{"compound": "low-density amorphous structure of InGaZnO₄ at 5.53 grams per cubic centimetre", "system": "Zn atom (bonded to 4 O; 3.55 Å from the defect) at interstitial H (charge +1; as a hydroxyl; nearest metals Zn at 2.4 Å, Ga at 2.5 Å, Ga at 2.5 Å, In at 2.6 Å and In at 3.0 Å)", "method": "r2SCAN", "remark": "such values missed their lab check; a learned potential made the glass", "⁶⁷Zn quadrupolar coupling constant C_Q [MHz]": 19.9, "η (EFG)": 0.39}
{"compound": "N occupying the oxygen site in amorphous 10:1:1 In-Ga-Zn oxide", "system": "O site with d(O–Ga) = 1.87 Å and d(O–In) = 2.19, 2.31 Å in the defect-free cell", "method": "HSE06", "remark": "a learned potential made the glass; not checked against measurements, and a related check on crystals missed; the RPA puts such levels lower in energy; one site in one model", "E_CBM - E(−1/+1) [eV]": 0.37}
{"compound": "Si₀.₅Ge₀.₅(100) with 1.6 O atoms per nm² adsorbed onto its 2×1 phase of doubly Cl-occupied dimers (one Cl on each atom)", "system": "1.23 nm² slab cell", "method": "r2SCAN+rVV10", "remark": "a rebuilt layer, which a real surface needn't reach; one random arrangement of the alloy", "broken backbonds per supercell": 2}
{"compound": "gallium–antimony neutral-atom pair in isolation", "system": "b = 0 trajectory on the lowest electronic state found, as a function of relative translational energy", "method": "scalar-relativistic LDA", "remark": "not checked against measurements", "minimum internuclear distance at a collision energy of 1 eV [Å]": 1.857, "minimum internuclear distance at a collision energy of 3 eV [Å]": 1.763, "minimum internuclear distance at a collision energy of 10 eV [Å]": 1.585, "minimum internuclear distance at a collision energy of 30 eV [Å]": 1.366, "minimum internuclear distance at a collision energy of 100 eV [Å]": 1.107, "minimum internuclear distance at a collision energy of 300 eV [Å]": 0.883}
{"compound": "4H-silicon carbide", "system": "Ca(C) defect, substitution at the 2b Wyckoff site, 4-fold coordinated by silicon, mean distance 1.88 Å, chemical potentials set to those of the pure elements", "method": "r2SCAN with HSE06 band edges", "remark": "not converged with the cell's size; not checked against measurements", "defect formation energy E^f for a mid-gap Fermi level [eV]": 10.05, "stable charge state q at midgap EF [e]": 2}
{"compound": "short-circuited Pt/BaTiO₃/Pt heterostructure (tetragonal P4mm film, all layers (001)-oriented)", "system": "25 cation planes thick, ending in TiO2, fcc Pt strained to fit the film, abrupt single-domain model", "method": "PBEsol with a finer k-mesh on r2SCAN+rVV10 geometries", "remark": "the same calculation in HSE06 missed its lab check; carriers spilled into the film in r2SCAN+rVV10, so barriers and fields reflect a pinned band edge, not the interface", "n-type SBH (polarization away from the interface) [eV]": 0.28, "φBn at the interface where P points from the film into the electrode [eV]": -0.16, "EF − EV at the interface that the polarisation points away from [eV]": 1.54, "hole barrier height for polarization directed toward the interface [eV]": 1.97}
{"compound": "amorphous HfO2 with 6.7 OH per nm²", "system": "bis(ethylcyclopentadienyl)ruthenium adsorbed on a full inhibitor layer of butylphosphonic acid (bound by BuPO3H2 + OH* → PC4H10O3* + H2O; 3.3 per nm²), less one molecule per cell,, 1.19 nm² cell, gas at 10 Pa", "method": "transition-state theory on optB88-vdW//r2SCAN+rVV10", "remark": "not checked against measurements; one patch of a glass that a learned potential made; with estimated vibrations", "log10(θ) at adsorption-desorption equilibrium for the intact molecule, 250 °C, reactions ignored": -0.1}
{"compound": "As substituting for Si at the Σ5 (210)[001] symmetric tilt grain boundary in diamond-cubic Si", "system": "substituting for Si on the boundary plane, charge +1, one solute atom per 0.99 nm²", "method": "r2SCAN", "remark": "not checked against measurements; no finite-size charge correction", "E_seg relative to a substitutional site in bulk Si (negative if bound) [eV]": -0.08}